Computed values

Calculations on carbon (C) (#227) with revPBE yield a direction-averaged hole mass mh (harmonic mean) of 0.343 m₀. Experimentally, it has a hole mass of 0.75 m_e (diamond, Hall effective mass). Calculations on beta-cristobalite silicon dioxide (#122) (under 2 GPa) with mBJ (remark: doubtful) yield a direction-averaged hole mass mh (harmonic mean) of 6.830 m₀. Calculations on BeZnSe2 (#160) with PBE yield a direction-averaged hole mass mh (harmonic mean) of 0.337 m₀. Calculations on alpha-GeTe (R3m) with revPBE yield a direction-averaged hole mass mh (harmonic mean) of 0.224 m₀. When GeTe (R3m) is measured, the hole mass is 0.3 m_e (2e+20 carriers per cm³, density-of-states).